Calculated properties

HSE06 on r2SCAN geometries predicts that an O atom (bonded to 3 Ga; 3.00 Å from the defect) at an O vacancy holding one H (charge +1; as H on metal; the missing O was bonded to 3 Ga; nearest metals Ga at 2.0 Å, Ga at 2.4 Å, Ga at 2.5 Å, Ga at 3.1 Å and Zn at 3.5 Å) in gallium zinc oxide (amorphous, 5 Ga per 1 Zn) (remark: such values missed their lab check; a learned potential made the glass) has a quadrupole coupling C_Q of ¹⁷O of 6.05 MHz.

scalar-relativistic PBE0 gives an isolated system of one neutral krypton atom and one neutral lanthanum atom (lowest-energy electronic solution found, head-on encounter, energy as ECM) (remark: not checked against measurements) a distance of closest approach (at 1000 eV) of 0.695 Å and a distance of closest approach (at 3000 eV) of 0.4905 Å.

r2SCAN predicts that an O atom (bonded to 2 In and 1 Ga; to 1 In and 2 Ga without the defect; 1.87 Å from the defect) at an O vacancy (charge +2; the missing O was bonded to 3 In and 1 Ga; nearest metals In at 2.2 Å, Ga at 2.2 Å, In at 2.4 Å, In at 2.9 Å and Zn at 3.5 Å) in amorphous InGaZnO₄ (remark: not checked against measurements; a learned potential made the glass; without the cell's charged background, about 0.2 eV higher per unit of positive charge; with the core hole its sign may differ) has an initial-state O 1s binding-energy shift (relative to its element's mean in the defect-free film) of -0.04 eV and an initial-state O 1s binding-energy shift (relative to the same atom without the defect) of -0.06 eV.

PBEsol on HSE06 geometries gives As on Si's site next to F on O's site in α-quartz SiO2 (P3221) (charge +1, spin 1/2, about C1 symmetry) (remark: this charge is never the stable one) a net spin on all the As atoms of 0.36 electrons, a net spin on all the F atoms of 0.00 electrons, a net spin on all the O atoms of 0.63 electrons and a net spin on all the Si atoms of 0.01 electrons.

PBE0-D3(BJ)//ωB97X-D3(BJ) gives the gas-phase dissociative electron attachment e⁻ + InMe2(OtBu) → InMe(OtBu) + CH3⁻ (remark: not checked against measurements) a thermochemical threshold energy at 0 K of 2.58 eV.

PBEsol predicts that W-decorated Σ7 (21-30)[0001] STGB of HCP Ru (solute coverage of 1.64 nm⁻²) (remark: the same calculation in r2SCAN missed its lab check) has a segregation energy from its most stable site in bulk Ru (negative if bound) (most stable site) of -0.36 eV.

r2SCAN gives Mo at an interstitial site (Moᵢ) in wurtzite gallium(III) nitride (most stable geometry for each charge state) (remark: not checked against measurements) a transition level above valence band (+3/+2) of 1.01 eV, a pressure coefficient of the transition level's height above the valence band (+3/+2) of -7 meV/GPa and a pressure coefficient of the transition level's depth below the conduction band (+3/+2) of 42 meV/GPa.

harmonic transition-state theory on r2SCAN+rVV10//rev-vdW-DF2 predicts that the reaction Ru(CO)4* → Ru(CO)3* + CO* on Al-terminated RuAl(100) precovered with 3.7 C2H5 per nm² (surface cell area 1.07 nm²) (remark: the same calculation in rev-vdW-DF2 missed its lab check on clean surfaces' barriers; it may split as it lands; the layer rearranges into a higher form than its reference, and a lower one may exist; may be too fast, as any rise to the separated fragments isn't counted) has a log10 of the forward rate constant in s⁻¹ (200 °C) of 11.7, a log10 of the forward rate constant in s⁻¹ (300 °C) of 11.8 and a log10 of the forward rate constant in s⁻¹ (400 °C) of 11.9.

PBEsol on HSE06 geometries gives an Al-on-Si substitution (Al(Si)) in zircon-type hafnium orthosilicate (charge 0, spin 1/2, about Cs symmetry, nucleus: O with 1 Si at 1.63 Å and 2 Hf at 2.12 to 2.27 Å, 2.8 Å from the atom with the most spin, mean of 2 alike) (remark: a lower, rearranged state exists) an isotropic ¹⁷O hyperfine coupling a of -2.13 MHz, an axial ¹⁷O hyperfine coupling b (A∥ = a + 2b) of -5.19 MHz, a quadrupole coupling eQVzz/h of ¹⁷O of -2.38 MHz and a net spin on the atom (in its Voronoi cell) of 0.031 electrons.

PBEsol at r2SCAN's lattice gives a C–Nb defect pair (C(O)–Nb(Hf)) in monoclinic hafnium dioxide (defect charge -1, O site with CN = 4, C1 point symmetry) a bond length C-Nb (at the defect) of 1.931 Å.

HSE06 predicts that a near-interface C dangling bond with three Si back-bonds at SiO₂ on both polar faces of 4H-SiC, in model 4 (1.0 Å deep in 4H-SiC, interface 2, C-face (000-1) 4H-SiC/SiO₂) (remark: one site in one model; one charge is only metastable; this method failed its lab check) has a vertical level above valence band of 4H-SiC (charge +1 to 0) of 0.27 eV, a relaxation energy after the vertical transition (charge +1 to 0) of 0.47 eV and a mass-weighted displacement ΔQ between the charge states (+1/0) of 1.3 amu^½ Å.

rev-vdW-DF2 gives the reaction SiHOC(CF3)(CHC(CF3)(O))* → hfac* + SiH* on Cu(111) (hfac: hexafluoroacetylacetonate) (remark: this method missed its lab check) an activation barrier from the adsorbed reactant of 0.50 eV.

rev-vdW-DF2 gives the elementary step SiF₂I₂* + * → SiF₂I* + I* on Mo₃Si(110) with Si termination (remark: the barrier may be too low, as DFT didn't follow the whole path) a Si-I distance in the transition state (breaking bond) of 3.12 Å, a magnitude of the transition state's imaginary frequency (rigid slab) of 42 cm-1, a net Bader charge on the adsorbate in the transition state of -0.65 e and a zero-point correction to the forward barrier of 0.00 eV.

r2SCAN on r2SCAN+rVV10 geometries predicts that a surface Si atom (bonded to 4 Ti and Si, and to Ga of the adsorbate; level with the adsorbate-free surface's top heavy atom) beside intact adsorbed GaEt3 on pristine (001) facet of C54-type TiSi₂ (coverage 0.64 × 10¹⁴ cm⁻²) (remark: the thin slab distorts; the surface is metastable, as it has a lower form; at best metastable, as a reacted form is lower) has a Bader charge of Si (ground state) of -0.62 e and a Bader charge of Si (with the core hole, counting its charge) of -1.10 e.

rev-vdW-DF2 with HSE06 band edges predicts that Mg on As's site in alpha-As2Te3 (C2/m) (on the 4i site with 6 Te neighbours at a mean 2.88 Å, with the pure elements as reservoirs) (remark: not checked against measurements) has a formation energy with Fermi level in mid gap of -1.42 eV and a most stable charge with Fermi level in mid gap of -1 e.

r2SCAN+rVV10 gives Ba-doped, O-deficient tetragonal ZrO₂ (P42/nmc) with Ba on 6.25% of cation sites and compensating vacancies on 3.12% of O sites (epitaxially strained to the (111) plane of the polar phase at -2% biaxial strain, in its own lowest-energy orientation, single Zr₃₀Ba₂O₆₂ SQS) (remark: the tetragonal cell is distorted, and is tetragonal only on average) a density of 6.097 g/cm³ and an effective polar phonon frequency of 246 cm-1.